First-principles data

According to r²SCAN+rVV10, the Fe3Al2Si3 (011) surface [P-1] (no spin) has a surface energy of 2.4 J/m2.
According to r²SCAN+U, CaTi5O11 [Pnma] has a formation energy of -3.3 eV/atom.